DFT results

compound	space group	system	functional	remark	result
pseudomorphic Au on clean W-terminated WC(0001)	-	-	rev-vdW-DF2	the same calculation in r2SCAN+rVV10 missed its lab check on wetting	incremental formation energy per atom of layer 1 vs. unstrained bulk metal (negative values indicate wetting) -0.72 eV; incremental formation energy per atom of layer 2 vs. unstrained bulk metal -0.14 eV; incremental formation energy per atom of layer 3 vs. unstrained bulk metal -0.08 eV; excess surface energy of the monolayer-covered substrate over the bare substrate, bulk-metal reference -1.57 J/m²; Eb(1 ML) = (E_slab + N E_atom − EML/slab)/N 4.09 eV
an O vacancy near the interface of HfO2/SiO2 on Si(001)	-	2.6 Å into the amorphous SiO2 from interface 1, the upper (001) face of Si against SiO2, total charge 0, reaction: among the atoms of Si-Si + HF, a step that breaks F-H and forms Hf-O, O-Hf, Si-H and Si-F	HISS	one path at one site in one model; a more direct path may be much lower; not checked against measurements	ETS − EFS 4.91 eV
atomic I adsorbed on Si-terminated CoSi2(111) precovered with 16.1 Si per nm²	-	surface cell area 1.12 nm²	r2SCAN+rVV10//rev-vdW-DF2	the same calculation in rev-vdW-DF2 missed its lab check on clean surfaces	chemisorption or physisorption energy (negative if bound) -2.65 eV; coverage-induced change in adsorption energy from the clean surface (positive if weaker) -0.01 eV
amorphous In-Ga-Zn oxide (In:Ga:Zn = 3:1:1)	-	In atom (with a share of the trapped electrons; neighbours O at 2.10, 2.16, 2.16, 2.18 and 2.52 Å; nearest metal Ga at 3.19 Å; 2.14 Å from the defect) at an O vacancy (charge 0; the missing O was bonded to 3 In and 1 Ga; nearest metals In at 2.1 Å, In at 2.1 Å, Ga at 2.2 Å, In at 2.4 Å and In at 2.6 Å)	r²SCAN	such values missed their lab check, which had only other elements; a learned potential made the glass; it may ionize in a larger cell	¹¹⁵In C_Q -173 MHz; EFG asymmetry parameter η 0.66
Sc3RuC4	#12	relaxed using the r2SCAN functional, b the shortest axis and a the longest	r2SCAN + Boltzmann transport with a constant mean free path	not checked against measurements	three-axis average of the transverse orbital MR at a field-mean free path product of 100 T nm 1.9 %; three-axis average of the transverse orbital MR at a field-mean free path product of 1000 T nm 55 %; three-axis-averaged longitudinal orbital magnetoresistance at Bλ = 100 T·nm 0.89 %; three-axis-averaged longitudinal orbital magnetoresistance at Bλ = 1000 T·nm 16 %
CH3CH(CH3)CH3(ads) on β-Mo2N(001) (Mo/N-term.)	-	-	rev-vdW-DF2	-	nearest surface Mo distance from adsorbate H 2.16 Å; longest intra-adsorbate C-C bond length 1.53 Å
the fourth transition state in the aqueous cleavage of the Si-Si bond of SiH2(SiH3)-SiH3 (a cluster model of silicon) by water (helped by ethylenediamine)	-	3 further explicit waters, etchant at 1 mol/L, associative path; at this point: H transfer	B3LYP-D4/C-PCM	-	internuclear distance of the scissile Si–Si bond to the leaving group 5.653 Å; absolute value of the imaginary frequency 1163 cm⁻¹
clean (110) surface of tungsten	-	reaction [C4H7O]* + MoOCl4 → Cl* + [C4H7O]MoOCl3* at a full inhibitor layer of butanal (bound by butanal → C4H7O* + ½ H2; 4.0 per nm²), 1.48 nm² slab cell, gas phase at 10 Pa	transition-state theory on r2SCAN+rVV10	not checked against measurements; from a constrained structure, not a true saddle; the adsorbed precursor is ionized, so this holds only at about one per cell; the product can fall back, so it assumes a further step that takes 1 s; the top may be a constrained point on the way into the layer; with estimated vibrations	log10(net TOF / s⁻¹) at 250 °C, without competing reactions 3.8; log10(net TOF / s⁻¹) at 400 °C, without competing reactions 0.0; log10(net TOF / s⁻¹) at 550 °C, without competing reactions -2.5
LaNiIn	#189	r2SCAN-relaxed structure	r2SCAN + Boltzmann transport with a constant relaxation time	this method missed its lab check on Hall coefficients for a constant mean free path; so anisotropic that a polycrystal's value can lie far from the mean	ordinary low-field Hall coefficient RH for B ∥ a at 295 K (negative for electrons) 3.24 ×10⁻¹⁰ m³/C; normal Hall coefficient at 295 K in a weak magnetic field parallel to c (negative for n-type conduction) 8.17 ×10⁻¹⁰ m³/C; direction-averaged initial slope dρ_H/dB of the ordinary Hall resistivity at 295 K (negative if electron-like) 4.88 ×10⁻¹⁰ m³/C
a free-standing (010) film of 8 cation layers cut from monoclinic (P21/c) ZrO2	-	bare	r2SCAN+rVV10	not checked against measurements; the k-mesh can miss a band edge	VBM depth below the mean vacuum level of the two faces 8.11 eV; electron affinity referenced to the mean vacuum level of the two surfaces 4.17 eV; calculated band gap Eg (counting any surface states) 3.9 eV
RuSi	Pm-3m	B trapped at a vacancy of Ru, B next to 2 Si and 4 Ru, host Si displaced off the lattice sites	r²SCAN	-	shortest boron-silicon distance 1.93 Å; shortest boron-ruthenium distance 2.09 Å; B offset from the closest perfect-lattice Si position (a vacancy) 1.24 Å; B displacement from the center of the nearest Ru vacancy 3.4 Å
gas-phase ion-pair formation e⁻ + InH(NEtMe) → InH⁻ + NEtMe⁺ (rearranged) + e⁻	-	-	PBE0-D3(BJ)//ωB97X-D3(BJ)	not checked against measurements	0 K thermochemical threshold energy 5.95 eV
Ru(0001) substrate with a pseudomorphic Nb coating	-	-	r2SCAN+rVV10	this method missed its lab check on wetting	incremental formation energy per atom of layer 1 vs. unstrained bulk metal (negative values indicate wetting) 0.12 eV; incremental formation energy per atom of layer 2 vs. unstrained bulk metal 0.31 eV; incremental formation energy per atom of layer 3 vs. unstrained bulk metal 0.42 eV; excess surface energy of the monolayer-covered substrate over the bare substrate, bulk-metal reference 0.31 J/m²; Eb(1 ML) = (E_slab + N E_atom − EML/slab)/N 6.64 eV; energy per atom to bury the first monolayer beneath the top substrate layer 0.01 eV
bond scission of adsorbed CH3C(O)O that gives CH2C(O)O* and H* on molybdenum (111)	-	-	rev-vdW-DF2	this method missed its lab check	activation energy (Ea) relative to the adsorbed reactant state 0.85 eV
am-InGaZnO4	-	O atom (bonded to 1 In, 1 Ga and 1 Zn; 1.73 Å from the defect) at interstitial H (charge -1; as a hydroxyl; nearest metals Zn at 2.3 Å, Ga at 2.3 Å, In at 2.6 Å, Ga at 2.7 Å and Ga at 3.2 Å)	r²SCAN	not checked against measurements; a learned potential made the glass; it may ionize in a larger cell; metals trap two of the electrons, and in HSE06 such forms are almost never as stable as charge +1; includes a lasting rearrangement of the glass; without the cell's charged background, about 0.2 eV higher per unit of positive charge; with the core hole its sign may differ	O 1s binding energy shift without final-state effects, relative to the O average in the defect-free film -0.19 eV; initial-state O 1s core-level shift (CLS) from the same atom's binding energy in the pristine structure 0.02 eV
Ru(cyclo[CH2CHCHCHCHCH])(CO)3 adsorbed on Ru(0001) precovered with 7.5 CO per nm²	-	1.59 nm² cell	r2SCAN+rVV10//rev-vdW-DF2	the same calculation in rev-vdW-DF2 missed its lab check on clean surfaces; an adsorbed state may be short-lived; it binds differently on the clean surface	coverage-induced change in adsorption energy from the clean surface (positive if weaker) 0.82 eV
hexafluoroacetylacetone (enol) adsorbed on amorphous SiO2 with 4.1 Si-CH3 per nm²	-	coverage 0.69 per nm², intact	r2SCAN+rVV10	not checked against measurements; one small patch, and a learned potential made the glass; at best metastable, as a reacted form is lower in r2SCAN+rVV10	E_slab+ads − E_slab − E_ads,free -0.72 eV
P21/c ZrO2 with N substituting on 3.12% of anion sites, charge-balanced by O vacancies at 1.56% site concentration	-	lattice-matched to the (111) plane of the polar phase at -2% biaxial strain, in its own lowest-energy orientation, Zr32O61N2 supercell	r2SCAN+rVV10	the monoclinic phase is strongly distorted	theoretical density 5.854 g cm⁻³; effective IR-active phonon frequency 317 cm⁻¹
amorphous In-Ga-Zn oxide (In:Ga:Zn = 1:3:6)	-	Zn atom (bonded to 4 O; 3.95 Å from the defect) at interstitial H (charge -1; as a hydroxyl; nearest metals Ga at 2.4 Å, Zn at 2.6 Å, In at 2.7 Å, In at 2.7 Å and Zn at 3.0 Å)	r²SCAN	not checked against measurements; a learned potential made the glass; metals trap two of the electrons, and in HSE06 such forms are almost never as stable as charge +1; without the cell's charged background, about 0.2 eV higher per unit of positive charge; with the core hole its sign may differ	Zn 1s binding energy shift without final-state effects, relative to the Zn average in the defect-free film -0.59 eV; initial-state Zn 1s core-level shift (CLS) from the same atom's binding energy in the pristine structure 0.14 eV
O vacancy with added NH near the a-HfO2/a-InGaZn4O7 interface	-	within non-crystalline HfO2, 0.2 Å from interface no. 1	HSE	one site in one model; the defect moves or rebonds away from this site; a lower structure may be missing; the passivant doesn't stay bonded at the defect; includes a wider rearrangement of the stack; not checked against measurements	binding energy with respect to a gas-phase NH radical (positive when bound) for EF at the valence band edge of amorphous InGaZn4O7 4.09 eV; energy released on attaching a gas-phase NH radical with EF midway between the VBM and CBM of amorphous InGaZn4O7 1.79 eV
the gas-phase dissociation RuI2(CO)2 → RuI2(CO) + CO	-	-	CCSD(T)//ωB97X-D3(BJ)	not checked against measurements	D_0 1.79 eV
Ta2O5 in non-crystalline form	-	reaction Ta-O + H2O → Ta-OH + H-O of one molecule with one Ta-O bond, single typical site: bond length 1.81 Å, Ta under attack with 5 O neighbors, departing O with 2 Ta neighbors and a bond angle of 141°	transition-state theory on r2SCAN+rVV10	not checked against measurements; a learned potential made the glass; other bonds change too; the search is unsure in glasses with a metal; the attacked bond doesn't fully break; no tunnelling or back reaction	reaction rate per bond at 400 °C in equilibrium with a gas reservoir at 1 bar (log10 of the value in s⁻¹) -2.4; reaction rate per bond at 900 °C in equilibrium with a gas reservoir at 1 bar (log10 of the value in s⁻¹) 0.7
Pt2Ga3	P-3m1	r2SCAN structure	LAK + Boltzmann transport with a constant mean free path	not checked against measurements	three-axis average of the transverse orbital MR at a field-mean free path product of 100 T nm 0.62 %; three-axis average of the transverse orbital MR at a field-mean free path product of 1000 T nm 20 %; three-axis-averaged longitudinal orbital magnetoresistance at Bλ = 100 T·nm 0.29 %; three-axis-averaged longitudinal orbital magnetoresistance at Bλ = 1000 T·nm 8.0 %
initially bare rutile SnO2(110), after adsorbing 7.0 HCl per nm²	-	1.29 nm² cell	HSE06//r2SCAN+rVV10	a rebuilt layer, which a real surface needn't reach; sensitive to the slab's thickness	valence band maximum of the slab's upper half relative to vacuum -8.09 eV; conduction band minimum of the slab's upper half relative to vacuum -5.69 eV